DFT results

## Cu2ZnPbS2Se2 (Fmm2)
PET-MAD-S 1.6 (machine-learned potential) results
shear modulus (Hill average): 23.56 GPa
Young's modulus (Hill average): 62.83 GPa
Poisson's ratio (Hill average): 0.333
longitudinal speed of sound in a polycrystal: 4.033 km/s
transverse speed of sound in a polycrystal: 2.017 km/s
elastic Debye temperature: 239.4 K

## intermetallic Ta5Mo (Cmmm)
MACE-MPA-0 (machine-learned potential) results
shear modulus (Hill average): 51.93 GPa
Young's modulus (Hill average): 144.9 GPa
Poisson's ratio (Hill average): 0.395
longitudinal speed of sound in a polycrystal: 4.375 km/s
transverse speed of sound in a polycrystal: 1.825 km/s
elastic Debye temperature: 235.6 K

## TiIrO3 (R-3m)
PET-OMat-S (machine-learned potential) results
shear modulus (Hill average): 43.47 GPa
Young's modulus (Hill average): 121.3 GPa
elastic constant C11: 236.9 GPa
elastic constant C12: 134.9 GPa
elastic constant C13: 193.3 GPa
elastic constant C33: 295.4 GPa

## lead tin selenide (Pb3SnSe4) (Cmmm)
r²SCAN results
shear modulus (Hill average): 30.12 GPa
Young's modulus (Hill average): 75.70 GPa
Poisson's ratio (Hill average): 0.257
longitudinal speed of sound in a polycrystal: 3.486 km/s
transverse speed of sound in a polycrystal: 1.995 km/s

## Ir4SiGe (Pmn21)
SevenNet-0 (machine-learned potential) results
remark: doubtful: it relaxed to a cell whose proportions differ from the given one's by over 8%
shear modulus (Hill average): 28.63 GPa
Young's modulus (Hill average): 81.93 GPa
Poisson's ratio (Hill average): 0.431
longitudinal speed of sound in a polycrystal: 3.779 km/s
transverse speed of sound in a polycrystal: 1.318 km/s
elastic Debye temperature: 182.5 K

## ScCr2AlO6 (R3)
GGA-PBEsol results
shear modulus (Hill average): 106.8 GPa
Young's modulus (Hill average): 276.4 GPa
elastic constant C11: 368.1 GPa
elastic constant C12: 170.8 GPa
elastic constant C13: 155.4 GPa
elastic constant C33: 323.2 GPa

## titanium vanadium oxide (TiVO4) (Pmc2_1)
SevenNet-0 (machine-learned potential) results
shear modulus (Hill average): 19.17 GPa
Young's modulus (Hill average): 52.68 GPa
Poisson's ratio (Hill average): 0.374
longitudinal speed of sound in a polycrystal: 5.975 km/s
transverse speed of sound in a polycrystal: 2.683 km/s
elastic Debye temperature: 351.0 K

## intermetallic Pd4CoNi4 (I4/mmm)
EAM (force field) results
shear modulus (Hill average): 50.46 GPa
Young's modulus (Hill average): 136.9 GPa
elastic constant C11: 248.0 GPa
elastic constant C12: 89.92 GPa
elastic constant C13: 138.5 GPa
elastic constant C33: 196.7 GPa